We ran SCAN on a neutral O monovacancy (site 4 of 5) in K3TaNb2O9 (Amm2) (30-atom supercell, elemental reference states) (remark: doubtful: it includes the strain energy of another functional's geometry) and found that its formation energy is 6.06 eV.